Formula & Symmetry & System & Theory & Calculated Eg [eV] \\
\hline
Pd₂SrSi₂ & P4/nmm & shear strain of +2.25% between the [001] and [110] directions & HLE17 & 0.00 \\